DFT results

ScInN$_{2}$ (space group C2/m, No. 12) by PET-OMAD-S (machine-learned potential) → average volume per atom 11.9 Å3/atom
W$_{4}$MoN$_{5}$ (space group P$\bar{6}$m2, No. 187), biaxial ε$_{∥}$ = +1.6%, (0001) plane by DFT-LDA → near-Fermi-level density of states (DOS, window half-width ≈ 0.2 eV) 0.546 states/eV per atom